| Formula | Symmetry | Case | Functional | Remark | ΔEf [eV] |
|---|---|---|---|---|---|
| Hf4ZrS2Se8 | P3m1 | neutral interstitial zirconium, 45-atom host supercell, chemical potentials taken from the elemental phases | r2SCAN+D3(BJ) | - | -1.05 |
| In4Ga2PAs5 | P1 | neutral vacant indium site (site 2 of 4), 36-atom host supercell, chemical potentials taken from the elemental phases | HSE06 | doubtful: it includes the strain energy of another functional's geometry | 4.51 |
| MgCdZn2O4 | P-42m | neutral zinc-on-magnesium antisite, 32-atom host supercell, chemical potentials taken from the elemental phases | r2SCAN+D3(BJ) | - | 2.52 |
| Mn2SnF6 | P-31m | neutral F vacancy, 27-atom cell, from the pure elements | HSE06 | - | 5.24 |